crystal, theory, shortest Rh(adsorbate)–Rh(surface) bond length [Å], minimum adsorbate–surface C–Rh distance [Å], adsorbate Rh–C bond length [Å], longest C–C bond in the adsorbed species [Å]
Rh(cyclo[C(CH2)CHCHCHCH]) on the Rh(111) surface, rev-vdW-DF2, 2.44, 2.16, 2.01, 1.49